Computed values

Crystal	Symmetry	Case	Functional	Remark	Result
α-Al2O3	R-3c	Rh on Al's site, charge -3, spin 1/2, about C1 symmetry, nucleus: O with 3 Al at 1.78 to 1.88 Å, 2.56 Å from the atom with the most spin	DD-PBE0 on HSE06 geometries	this charge is never the stable one	¹⁷O isotropic hyperfine coupling constant -16.8 MHz; anisotropic ¹⁷O hyperfine coupling constant b (A∥ = a + 2b) -3.17 MHz; ¹⁷O quadrupole coupling constant 2.99 MHz; ∫(ρ↑ − ρ↓) dV over the atom's Voronoi cell 0.022 electrons
TiTaN2	I41/amd	Ag migration by the vacancy mechanism, an ordered alloy, on N's site, paired with a vacancy of N	PBEsol on r2SCAN geometries	not checked against measurements	Eb(solute–vacancy), with Eb > 0 for attraction 0.78 eV
tungsten diselenide	P6_3/mmc	polytype 2H, shear plane (10-10), shear direction [-12-10], other σij = 0	rev-vdW-DF2	not checked against measurements	critical engineering shear strain at the stress peak 21 %
InP (F-43m) with Mn on 3.12% of the In sites (6.1×10²⁰ cm⁻³)	-	periodic array of neutral dopants, at the undoped r2SCAN+rVV10 lattice, site symmetry -43m, no spin-orbit coupling	LAK on r2SCAN geometries	not checked against measurements	magnetic moment per impurity atom 4 Bohr magnetons; atom-resolved magnetic moment M(Mn) 4.06 Bohr magnetons; magnetic moment on the ligands of Mn -0.20 Bohr magnetons
pristine (110) facet of Mo	-	ordered monolayer of the alcohol C4H10O (R-OH → RO* + ½ H2, R = butyl)	rev-vdW-DF2	this kind of calculation missed its lab check	molecular areal density of lowest energy per molecule (candidates 3.58, 4.09 and 4.77) 3.58 molecules/nm²
a-InGaZnO (In:Ga:Zn = 4:1:1)	-	O atom (bonded to 2 In, 1 Ga and 1 Zn; to 2 In and 1 Zn without the defect; 2.53 Å from the defect) at interstitial H (charge -1; as H on metal; nearest metals Zn at 1.6 Å, In at 1.9 Å, Ga at 2.8 Å, In at 2.9 Å and Ga at 3.0 Å)	r2SCAN	such values missed their lab check; a learned potential made the glass; usually not the lowest form at this charge; includes a lasting rearrangement of the glass	nuclear quadrupole coupling constant C_Q of ¹⁷O -1.86 MHz; asymmetry parameter η of the electric field gradient tensor 0.34
the reaction SiHCl3* → SiHCl2* + Cl* on Si-terminated NbSi2(10-12) precovered with 7.8 CH3 per nm²	-	1.53 nm² cell	optB88-vdW//rev-vdW-DF2	the same calculation in rev-vdW-DF2 missed its lab check on clean surfaces' barriers; the surface itself rearranges; the barrier may be too high, as the path starts above the reactants' lowest state; the layer rearranges into a higher form than its reference, and a lower one may exist; may include a further rebuilding of the surface; the barrier may be too low, as DFT didn't follow the whole path	forward activation barrier from the adsorbed reactant 2.60 eV; reverse activation energy relative to the separately adsorbed products 2.79 eV
monoclinic HfO2	P21/c	C on O's site next to Lu on Hf's site, charge 0, spin 1/2, on the O site with 3 Hf at a mean 2.08 Å, about C1 symmetry, nucleus: C with 1 O at 1.47 Å and 2 Hf at 2.14 to 2.22 Å, part of the defect and with the most spin	PBEsol on HSE06 geometries	-	isotropic HFCC for ¹³C 62.7 MHz; ¹³C anisotropic hyperfine parameter b (A∥ = a + 2b) 58.5 MHz; ∫(ρ↑ − ρ↓) dV over the atom's Voronoi cell 0.660 electrons